First-principles data

r2SCAN+rVV10 gives an interstitial hydrogen atom in Tl$_{4}$PbTe$_{3}$ (I4/mcm) a relaxation volume of one H interstitial of 16.9 Å3 and a M$_{tot}$(host cell + one H atom) − M$_{tot}$(host cell) of 0.00 μ_B.
r²SCAN gives ThMg$_{35}$B$_{72}$ (Amm2) a net magnetic moment μ of 0.00 μB per atom.
BEEF-vdW, on RPBE's structures gives the (0001) surface of Ni$_{2}$ZnGe$_{3}$ (R$\bar{3}$m) a ΔE_CO* (BEEF-vdW) of -0.30 eV.
r²SCAN predicts that Rb18Ti4O17 (P-1) has a ΔH$_{f}$ of -2.12 eV/atom.
r2SCAN+rVV10 predicts that (N$_{2}$O)(CF$_{4}$)$_{2}$(PF$_{5}$)$_{5}$ (R3m) has a bulk modulus K of 11 GPa.
r2SCAN+rVV10 predicts that the (21$\bar{3}$0) surface of low-temperature phase MnBi (P6$_{3}$/mmc) has a surface energy per unit area of 0.90 J/m^2.
r2SCAN+rVV10 predicts that Ta$_{3}$Ir$_{4}$Al$_{2}$Sb$_{3}$ (P$\bar{4}$2m) has a volume per atom of 19.1 A^3/atom.
r²SCAN predicts that RbAgZrSeS$_{2}$ (Pnma) has a volume per atom of 25.6 A^3/atom.